DFT results

unsupported (100) nanosheet of 8 cation layers taken from cubic rock-salt ZnO (Fm-3m), 2×2 cell, with 4 H2O taken up on each face per 36 Å² cell by r2SCAN on r2SCAN+rVV10 geometries (remark: not checked against measurements) => energy with respect to bulk wurtzite (P63mc) and gas-phase H<sub>2</sub>O at 0 K 124.1 meV per cation, energy of the crystal that it was cut from relative to the bulk wurtzite (P63mc) phase 203.3 meV per cation